Simulation summary

Formula  Space group  Method  Result
La₂MnO₆Ru  Fm-3m  AM05  net magnetic moment 0.39 μB/atom
C₂Hf₃N  C2/m  revTPSS  volume 12.1 Å³/atom